DFT results

Formula, Case, Functional, Remark, Quadrupole coupling C_Q of ⁷¹Ga [MHz]
InGaZnO4 in a low-density amorphous state at 5.24 g/cm³, "Ga atom (bonded to 4 O; 3.69 Å from the defect) at an O vacancy (charge 0; the missing O was bonded to 2 Ga and 1 Zn; nearest metals Ga at 1.5 Å, Ga at 1.6 Å, Zn at 1.9 Å, Zn at 3.1 Å and Ga at 3.7 Å)", LAK on r2SCAN geometries, such values missed their lab check; a learned potential made the glass, -12.4